Calculated properties

BaLa2ZnTe5 (I4/mcm), temperature: 300
functional: derived from AMSET without the carriers' screening of phonons (r²SCAN's bands fitted to HSE06's, with spin-orbit coupling), and from the phonons' Boltzmann equation (r²SCAN)
maximum n-type thermoelectric figure of merit at 900 K (κL scaled from 300 K): 0.76

ordered Mg0.75Zn0.25O (Pm-3m, #221)
functional: derived from AMSET without the carriers' screening of phonons (r²SCAN's bands fitted to HSE06's, with spin-orbit coupling), and from the phonons' Boltzmann equation (r²SCAN)
maximum n-type thermoelectric figure of merit at 900 K (κL scaled from 300 K): 0.030

B8 MgTe
functional: derived from AMSET without the carriers' screening of phonons (r²SCAN's bands fitted to HSE06's, with spin-orbit coupling), and from the phonons' Boltzmann equation (r²SCAN+rVV10)
maximum n-type thermoelectric figure of merit at 900 K (κL scaled from 300 K): 0.6

Ag2ZnO2 (C2/c, #15)
functional: derived from AMSET without the carriers' screening of phonons (r²SCAN's bands fitted to HSE06's, with spin-orbit coupling), and from the phonons' Boltzmann equation (r²SCAN)
maximum n-type thermoelectric figure of merit at 900 K (κL scaled from 300 K): 0.5

ordered Mg0.125Cd0.875Te2 (P-1, #2)
functional: derived from AMSET without the carriers' screening of phonons (r²SCAN's bands fitted to HSE06's, with spin-orbit coupling), and from the phonons' Boltzmann equation (r²SCAN+rVV10)
maximum n-type thermoelectric figure of merit at 900 K (κL scaled from 300 K): 1.88

B1 ScN
functional: derived from AMSET without the carriers' screening of phonons (r²SCAN's bands fitted to HSE06's, with spin-orbit coupling), and from the phonons' Boltzmann equation (r²SCAN)
maximum n-type thermoelectric figure of merit at 900 K (κL scaled from 300 K): 0.15

Mg3BN3 (P4/mmm, #123)
functional: derived from AMSET without the carriers' screening of phonons (r²SCAN's bands fitted to HSE06's, with spin-orbit coupling), and from the phonons' Boltzmann equation (r²SCAN)
maximum n-type thermoelectric figure of merit at 900 K (κL scaled from 300 K): 0.050

CuAu3O6 (P1, #1), temperature: 300
functional: derived from AMSET without the carriers' screening of phonons (r²SCAN's bands fitted to HSE06's, with spin-orbit coupling), and from the phonons' Boltzmann equation (r²SCAN)
maximum n-type thermoelectric figure of merit at 900 K (κL scaled from 300 K): 0.070

NaMoO2 (P-1, #2), temperature: 300
functional: derived from AMSET without the carriers' screening of phonons (r²SCAN's bands fitted to HSE06's, with spin-orbit coupling), and from the phonons' Boltzmann equation (r²SCAN)
maximum n-type thermoelectric figure of merit at 900 K (κL scaled from 300 K): 0.32

AgGaO2 (Pna21)
functional: derived from AMSET without the carriers' screening of phonons (r²SCAN's bands fitted to HSE06's, with spin-orbit coupling), and from the phonons' Boltzmann equation (r²SCAN)
maximum n-type thermoelectric figure of merit at 900 K (κL scaled from 300 K): 0.43

orthorhombic SnWO4, temperature: 300
functional: derived from AMSET without the carriers' screening of phonons (r²SCAN's bands fitted to HSE06's, with spin-orbit coupling), and from the phonons' Boltzmann equation (r²SCAN)
maximum n-type thermoelectric figure of merit at 900 K (κL scaled from 300 K): 0.28

AgScTe2 (P63mc, #186), temperature: 900, bands: hse06, carriers: electrons, doping: 19
functional: derived from AMSET without the carriers' screening of phonons (r²SCAN's bands fitted to HSE06's, with spin-orbit coupling), and from the phonons' Boltzmann equation (r²SCAN)
maximum n-type thermoelectric figure of merit at 900 K (κL scaled from 300 K): 2.78

AsTe2 (P21/c, #14), temperature: 300
functional: derived from AMSET without the carriers' screening of phonons (r²SCAN's bands fitted to HSE06's, with spin-orbit coupling), and from the phonons' Boltzmann equation (r²SCAN+rVV10)
maximum n-type thermoelectric figure of merit at 900 K (κL scaled from 300 K): 2.48

BaCu2O2 (I41/amd, #141), temperature: 300
functional: derived from AMSET without the carriers' screening of phonons (r²SCAN's bands fitted to HSE06's, with spin-orbit coupling), and from the phonons' Boltzmann equation (r²SCAN+U)
maximum n-type thermoelectric figure of merit at 900 K (κL scaled from 300 K): 0.23

Lu2Mo4O15 (P21/c, #14)
functional: derived from AMSET without the carriers' screening of phonons (r²SCAN's bands fitted to HSE06's, with spin-orbit coupling), and from the phonons' Boltzmann equation (r²SCAN)
maximum n-type thermoelectric figure of merit at 900 K (κL scaled from 300 K): 0.020

Hg3Zn4Se7 (P63, #173), temperature: 900, bands: hse06, carriers: electrons, doping: 19
functional: derived from AMSET without the carriers' screening of phonons (r²SCAN's bands fitted to HSE06's, with spin-orbit coupling), and from the phonons' Boltzmann equation (r²SCAN)
maximum n-type thermoelectric figure of merit at 900 K (κL scaled from 300 K): 0.77